DFT results

Within GLLB-SC, an ultrathin sheet of ordered Sn0.5Ge0.5Se is found to have a calculated direct band gap of 1.776 eV.
Zr2Mo3C3Sn2 (space group P3m1, trigonal) (12 GPa) was studied in GGA-PBE, where its average DOS within approximately ±0.2 eV of the Fermi level equals 0.622 states/eV per atom.
NiCdS2 (space group R3m, rhombohedral) was studied in PET-OMat-S (machine-learned potential), where its heat of formation equals -0.3 eV per atom.
Within GGA-PBE, ordered Hf0.25Zr0.75S2 (space group Pmm2, orthorhombic) (remark: doubtful: it includes the strain energy of another functional's geometry) is found to have a heat of formation of -1.3 eV per atom.
Within GGA-PBE, Ti2CN (space group R-3m, rhombohedral) (under biaxial strain of -3% in the (0001) plane) is found to have a (0001) out-of-plane strain of 1.767 %.
PbBaP (space group P-6m2, hexagonal) was studied in GGA-PBEsol, where its mean atomic volume equals 31 A^3/atom.
Within HSE, MoW2Si6 (space group C222, orthorhombic) is found to have a calculated Eg of 0.4 eV.
Within GGA-PBEsol, ordered Zr0.5Ti0.5O2 (space group P2/c, monoclinic) (under biaxial strain of +2.4% in the (001) plane) is found to have a d_max from Zr to its first coordination shell of 2.115 angstrom and a (001) out-of-plane strain of -3.205 %.
CsNbO3 (space group Amm2) was studied in AM05 (remark: doubtful: it includes the strain energy of another functional's geometry), where its heat of formation equals -2.4 eV per atom.
ordered NiGe0.5Si0.5 (space group Cm, monoclinic) was studied in rev-vdW-DF2 (remark: doubtful: it includes the strain energy of another functional's geometry), where its heat of formation equals -0.4 eV per atom.
ordered Hf0.5Zr0.5N (space group P4/mmm, tetragonal) was studied in revPBE, where its average DOS within approximately ±0.2 eV of the Fermi level equals 0.301 states/eV per atom and its ⟨vF⟩ equals 10.40 10⁵ m/s.
Al4GaInN6 (space group P3m1, trigonal) (under biaxial strain of +2.4% in the (11-20) plane) was studied in HSE06@PBE, where its calculated Eg equals 2.3 eV.